Calculated properties

La4H9 in I4/mmm
functional: r2SCAN+rVV10
calculated density: 5.28 g/cm³
E_compound − E_competing phases: -3 meV atom⁻¹
energy of cohesion: 3.67 eV per atom
DOS at the Fermi level: 0.22 per eV per atom

orthorhombic magnesium iridium hydride Mg2IrH3 in Cmc2_1, #36
functional: r2SCAN+rVV10
average volume per atom: 11 Å^3/atom